Formula, Symmetry, System, Theory, Remark, Result
Ge2SbGaTe5, P3m1, "neutral Ge-on-Sb antisite, 36-atom cell", DFT-r2SCAN, -, DOS near EF (about ±0.4 eV) 0.316 states/eV per atom
hexagonal tantalum niobium nitride Ta2NbN3, "P-62c, No. 190", "Hf_{Ta} (6-fold site), 1 out of 12", DFT-PBE, -, DOS near EF (about ±0.4 eV) 0.096 states/eV per atom
monoclinic vanadium niobium oxide VNbO4, "P21/c, No. 14", "Vac_{Nb}^{0}, 36 atoms per supercell", DFT-r2SCAN, -, DOS near EF (about ±0.4 eV) 0.236 states/eV per atom; spin polarization near the Fermi level 98.51 %; net spin magnetisation per cell 7 μB; maximum local spin moment 1.260 μB
orthorhombic palladium platinum germanide PdPtGe2, "Pmn21, No. 31", -, r²SCAN+rVV10, -, DOS near EF (about ±0.4 eV) 0.254 states/eV per atom
tetragonal lithium iron phosphide LiFeP, "P4/nmm, No. 129", -, DFT-PBE, -, DOS near EF (about ±0.4 eV) 0.517 states/eV per atom
SrCa3Mg8, P3m1, "Na substituting for Ca (next to 1 Ca, 12 Mg and 3 Sr), 1 in 9", LAK, -, DOS near EF (about ±0.4 eV) 0.596 states/eV per atom
CrSi, P213, "neutral H interstitial, 32-atom cell", PW91, -, DOS near EF (about ±0.4 eV) 0.968 states/eV per atom; net spin magnetisation per cell 0.009 μB; maximum local spin moment 0.001 μB
A15 Mo3Ge, Pm-3n, "Ga substituting for Ge, 1 in 8", DFT-r2SCAN, -, DOS near EF (about ±0.4 eV) 0.478 states/eV per atom
tetragonal WMoGeSi3, "P4mm, No. 99", -, DFT-PBE, -, DOS near EF (about ±0.4 eV) 0.161 states/eV per atom
monoclinic tantalum niobium carbide Ta2Nb4C3, "Cm, No. 8", -, r²SCAN+SOC, -, DOS near EF (about ±0.4 eV) 0.334 states/eV per atom
monoclinic zirconium titanium platinum telluride ZrTiPt2Te8, "P2/m, No. 10", -, DFT (LDA), -, DOS near EF (about ±0.4 eV) 0.432 states/eV per atom
trigonal titanium niobium aluminum carbide TiNbAlC, "P-3m1, No. 164", "Nb_{Ti}^{0}, 32 atoms per supercell", DFT-PBEsol, -, DOS near EF (about ±0.4 eV) 0.340 states/eV per atom
Mn3Co2Ni7, P2/m, "neutral Ni vacancy (site 5 of 5), 24-atom cell", DFT-r2SCAN, -, DOS near EF (about ±0.4 eV) 0.707 states/eV per atom; spin polarization near the Fermi level -46.75 %; net spin magnetisation per cell 38.12 μB; maximum local spin moment 3.617 μB
cubic strontium palladium oxide SrPd3O4, "Pm-3n, No. 223", "N_{O}, 1 out of 16", DFT-PBEsol, -, DOS near EF (about ±0.4 eV) 0.303 states/eV per atom
tetragonal lithium vanadium cobalt phosphide Li2VCoP2, "P-4m2, No. 115", -, DFT-r2SCAN, -, DOS near EF (about ±0.4 eV) 0.445 states/eV per atom; spin polarization near the Fermi level -2.44 %; maximum local spin moment 1.238 μB
Hf2TiCN2, P3m1, -, DFT-PBE, -, DOS near EF (about ±0.4 eV) 0.306 states/eV per atom
orthorhombic Ta-Nb-Mo-Al compound TaNb2MoAl12, "Pmmm, No. 47", -, revTPSS, -, DOS near EF (about ±0.4 eV) 0.257 states/eV per atom
TaNbWSe4S2, Cm, -, PBE+D3(BJ), "doubtful: the average over energy may be far from the value at the Fermi level itself, and can even change the other way", DOS near EF (about ±0.4 eV) 0.382 states/eV per atom
orthorhombic W-Mo-Pt compound WMoPt2, "Pmm2, No. 25", "Pb_{Mo}, 1 out of 8", r²SCAN+rVV10, -, DOS near EF (about ±0.4 eV) 0.584 states/eV per atom
hexagonal zirconium titanium indium carbide ZrTiInC, "P-6m2, No. 187", "Ti_{i}^{0}, 32 atoms per supercell", LAK, -, DOS near EF (about ±0.4 eV) 0.422 states/eV per atom
tetragonal Ti-Ta-Ru compound TiTaRu2, "P4/mmm, No. 123", "V_{Ta}^{0}, 32 atoms per supercell", DFT-PBEsol, -, DOS near EF (about ±0.4 eV) 0.462 states/eV per atom
orthorhombic scandium niobium silicide ScNbSi, "Fmmm, No. 69", "Al_{Si}, with 25% aluminum", DFT-PBEsol, -, DOS near EF (about ±0.4 eV) 0.719 states/eV per atom
TaNbN, P31m, -, vdW-DF-C09, -, DOS near EF (about ±0.4 eV) 0.404 states/eV per atom
orthorhombic titanium niobium silicide TiNbSi4, "F222, No. 22", "Zr_{Ti}, with 25% zirconium", AM05, -, DOS near EF (about ±0.4 eV) 0.267 states/eV per atom
rhombohedral Ti5CN4, "R-3m, No. 166", "O_{N} (site 2 of 2), with 25% oxygen", DFT-r2SCAN, -, DOS near EF (about ±0.4 eV) 0.441 states/eV per atom
theta-Al2Cu, I4/mcm, -, PBE+D4, -, DOS near EF (about ±0.4 eV) 0.346 states/eV per atom
trigonal Ta2Nb2CN3, "P3m1, No. 156", "Bi_{Nb} (next to 6 N), with 12.5% bismuth", vdW-DF, -, DOS near EF (about ±0.4 eV) 0.381 states/eV per atom
tetragonal Zn4La2C2AsP, "P4mm, No. 99", -, DFT-PBE, doubtful, DOS near EF (about ±0.4 eV) 0.141 states/eV per atom
NbVN2, Pmm2, "Sb substituting for Nb, 25% Sb", DFT-PBEsol, "doubtful: the average over energy may be far from the value at the Fermi level itself, and can even change the other way", DOS near EF (about ±0.4 eV) 0.213 states/eV per atom
hexagonal tantalum copper sulfide TaCuS2, "P63mc, No. 186", "Zr_{Ta}, 1 out of 8", DFT-PBE, -, DOS near EF (about ±0.4 eV) 0.098 states/eV per atom
Hf2Ge, I4/mcm, -, r²SCAN+rVV10, -, DOS near EF (about ±0.4 eV) 0.367 states/eV per atom
BaNiS2, P4/nmm, "Al substituting for Ni, 25% Al", DFT-PBEsol, -, DOS near EF (about ±0.4 eV) 0.477 states/eV per atom; spin polarization near the Fermi level -15.66 %; net spin magnetisation per cell 1.56 μB; maximum local spin moment 0.454 μB